Compound	Symmetry	Theory	Result
AlGaSe3	Cc, #9	HSE06	mean bond length at the Ga site for 4-fold coordination 2.434 Å; mean bond length at the Al site for 4-fold coordination 2.410 Å
AlGaIn8P6Sb4	C2, #5	HSE06	mean bond length at the Ga site for 4-fold coordination 2.559 Å; mean bond length at the Al site for 4-fold coordination 2.553 Å
Sr4AlGaTe8	Pm	r2SCAN	mean bond length at the Ga site for 4-fold coordination 2.621 Å; mean bond length at the Al site for 4-fold coordination 2.610 Å
Mg2AlGa3Ge2N8	Cm	r2SCAN	mean bond length at the Ga site for 4-fold coordination 1.967 Å; mean bond length at the Al site for 4-fold coordination 1.914 Å
AlGa3S4Se2	Cm, #8	r2SCAN	mean bond length at the Ga site for 4-fold coordination 2.332 Å; mean bond length at the Al site for 4-fold coordination 2.305 Å
Al3Ca4GaO10	Cm, #8	r2SCAN	mean bond length at the Ga site for 4-fold coordination 1.854 Å; mean bond length at the Al site for 4-fold coordination 1.849 Å
HgAlGaSe2	C2/m	PBEsol	mean bond length at the Ga site for 4-fold coordination 2.486 Å; mean bond length at the Al site for 4-fold coordination 2.439 Å
Al5As4Ga3P4	Cm, #8	HSE06	mean bond length at the Ga site for 4-fold coordination 2.470 Å; mean bond length at the Al site for 4-fold coordination 2.458 Å
InGa3Al2Te6	Cm	HSE06+D3	mean bond length at the Ga site for 4-fold coordination 2.647 Å; mean bond length at the In site for 4-fold coordination 2.786 Å
gadolinium orthogallate	C2/m, #12	PBEsol	mean bond length at the Ga site for 4-fold coordination 1.950 Å; mean bond length at the Gd site for 4-fold coordination 2.265 Å
Al3GaTe10	P1, #1	HSE06+D3	mean bond length at the Ga site for 4-fold coordination 2.654 Å
Al7Ca2Ga	C222, #21	PBEsol	mean bond length at the Ga site for 4-fold coordination 2.622 Å